DFT-r2SCAN predicts that NbFeAl2 (P4/mmm) has a plasma frequency of 3.86 eV, a rms Fermi velocity of 4.06 ×10⁵ m/s, a resistivity times mean free path of 15.6 ×10⁻¹⁶ Ω m², a lowest plasma frequency of 2.91 eV, a highest plasma frequency of 4.26 eV and a resistivity times mean free path along best axis of 13.2 ×10⁻¹⁶ Ω m².

DFT-r2SCAN gives Ni₅Cu₅Zn₂ (C2/m) a plasma frequency of 4.64 eV, a rms Fermi velocity of 4.23 ×10⁵ m/s, a resistivity times mean free path of 10.3 ×10⁻¹⁶ Ω m², a lowest plasma frequency of 3.72 eV, a highest plasma frequency of 5.19 eV and a resistivity times mean free path along best axis of 8.43 ×10⁻¹⁶ Ω m².